InAgP2O6 [C2]
functional: MACE-MPA-0+D3(BJ) (machine-learned potential)
lowest optical-branch frequency at the BZ center (negative for an imaginary mode): -56.95 cm^-1